DFT-r2SCAN predicts that Sc4Ir7Sn6 (space group Im-3m, #229) has a calculated E_gap with SO coupling of 0.00 eV. DFT-r2SCAN predicts that Ag3SnF7 (space group Cm) has an electron DOS effective mass of 0.46 m0, a N_C (300 K) of 7.8e+18 cm^-3, an E_CB2 − E_CB1 of 4.35 eV, an effective mass of holes of 23 m0, a hole density-of-states effective mass of 20 m0 and a N_V (300 K) of 2.2e+21 cm^-3. r2SCAN+U predicts that monoclinic iron(III) arsenate has a Weiss temperature θ_W of -168 K. r2SCAN+rVV10 gives Cs2KInCl6 (space group Fm-3m) a pressure derivative of the band gap of 152 meV/GPa, a calculated derivative of the band gap with respect to ln V of -3.43 eV, a calculated logarithmic volume derivative of the minimum direct bandgap of -3.43 eV and a B of 22.5 GPa. DFT-r2SCAN predicts that LaMn2Al10 (space group Cmcm) has an atomic volume of 16.7 Å³ per atom. DFT-r2SCAN predicts that Ti10RhSb5 (space group I422) has a bare Drude plasma energy of 2.00 eV, a smallest eigenvalue of the unscreened plasma frequency tensor of 1.28 eV, a first (lowest) plasmon energy of 17.74 eV, a LSPR quality factor −ε′/ε″ (λ = 633 nm) of 0.02, an opaque-surface solar absorptance α_sol of 45 % and a fraction of daylight transmitted by a 10-nm-thick film of 34 %. DFT-r2SCAN gives Fe2NiPd (space group I4/mmm) a D(E_F) of 0.62 per eV per atom. DFT-r2SCAN gives BaZn4Sn12 (space group Im-3) an average Bader charge of Ba of 1.28 e, an average Bader charge of Zn of -0.17 e and an average Bader charge of Sn of -0.05 e. r2SCAN+U predicts that BaCoCr2O8 (space group C2/m, #12) has an oxygen 2p occupation number per atom of 4.8 and a normalized first moment of the occupied O 2p projected density of states about the VBM of -3.08 eV. r2SCAN+rVV10 predicts that HgInSI (space group P3m1) has a heat of formation of -0.47 eV/atom. DFT-r2SCAN predicts that Nb2MoSn (space group P4_2/mmc, #131) has a 450 nm reflectance of 58 %, a 550 nm reflectance of 56 %, a 633 nm reflectance of 56 % and a 650 nm reflectance of 57 %. DFT-r2SCAN gives Pd2AgAu3 (space group Fddd, #70) an EFG tensor eigenvalue V_zz for Ag of -0.48 ×10²¹ V/m² and an asymmetry parameter η of the Ag EFG tensor of 0.55. r2SCAN+rVV10 gives BaIn2As2 (space group R-3m, #166) an interband contribution to ε_2 at 0.5 eV of 1.8, an interband contribution to ε_2 at 0.75 eV of 1.6, an interband contribution to ε_2 at 1 eV of 1.7, an interband contribution to ε_2 at 1.25 eV of 2.0, an interband contribution to ε_2 at 1.5 eV of 2.8 and an interband contribution to ε_2 at 2 eV of 8.1. DFT-HSE06 gives BaSn2S5 (space group Pccn) a calculated smallest valence-to-conduction band separation at the same k-point of 2.56 eV, a calculated E_gap with SO coupling of 2.50 eV and a calculated E_g^dir (with SOC) of 2.56 eV. In the lab, BaSn2S5 (orthorhombic) shows a band gap of 2.35 eV (single crystal, approximate value). DFT-r2SCAN gives Rh3Pd2Ga3 (space group Immm, #71) a Pd–Ga nearest-neighbor distance of 2.48 angstrom and a Rh–Ga nearest-neighbor distance of 2.54 angstrom. DFT-r2SCAN predicts that CrUSe3 (space group Pnma, #62) has a magnetisation μ_0M of 0.62 T and a spin polarization P at the Fermi energy of 100 %.